Calculated properties

Crystal, Symmetry, System, Method, Remark, Result, experiment
tetragonal lead ruthenium tantalum oxide (Pb2RuTaO6), "P4/mmm, #123", -, rMS-RPBEl, -, reflectance (589 nm) 27.55 %; real refractive index (589 nm) 3.172; imaginary refractive index (589 nm) 0.327; real refractive index (193 nm) 2.129; imaginary refractive index (193 nm) 1.703, -
monoclinic strontium aluminate (SrAl2O4), "P21, #4", under biaxial strain of -1% in the (100) plane, PBEsol, -, conduction-band effective mass 0.41 m₀, -
NbW2CrN2, P4mm, -, r2SCAN, -, cell volume per atom 11.5 Å³ per atom, -
NaHS, Pmc21, -, PBEsol+D3(BJ), -, conduction-band effective mass 0.42 m₀, -
CsKMgPb, Ama2, -, r2SCAN, -, bulk modulus K 12 GPa, -
cubic potassium tantalum oxide (KTaO3), "Pm-3m, #221", under biaxial strain of -1% in the (110) plane, r2SCAN-L, -, conduction-band effective mass 0.42 m₀, "KTaO3 (Pm-3m): electron mass = 0.5 m_e (density-of-states, degenerate n-type, Schottky barrier tunnelling)"
In5N3Sb2, R3m, -, BEEF-vdW, doubtful, electronic density of states near the Fermi level (within about 0.2 eV) 0.304 states/eV per atom, -
tetragonal Co-Al-Ga compound Co6AlGa, "P4/mmm, #123", under biaxial strain of -0.75% in the (110) plane, PBEsol, -, a 3.620 Å; unit-cell edge length c 6.638 Å; theoretical density 8.599 g/cc; mean nearest-neighbor separation 2.455 Å; shortest Ga nearest-neighbour distance 2.455 Å; longest center-to-vertex distance in the Ga coordination polyhedron 2.580 Å, -